First-principles data

## Si(110), with one H on each top Si atom, band of the symmetric Mo-O stretch of O bonded to Mo (one mode per cell) at the reacting site after the step Si-H* + MoO2Cl2 → Si-MoO2Cl* + HCl, 1.3 nm² cell
rev-vdW-DF2 results
remark: the product may have lower forms
d_avg of the bonds involved in the stretching mode: 1.698 Å

## α-cristobalite SiO2(101) with 4.9 single silanols per nm², band of the Si-O stretch of O bonded to Hf and Si (mixed with the Hf-O stretch of O bonded to Hf and Si; one mode per cell) at the reacting site before the step O-HfCl3* + N2H4 → O-HfCl2(NHNH2)* + HCl (earlier: HfCl4 binds at O-H and loses Cl as HCl), 1.6 nm² cell
DFT-PBEsol results
d_avg of the bonds involved in the stretching mode: 1.629 Å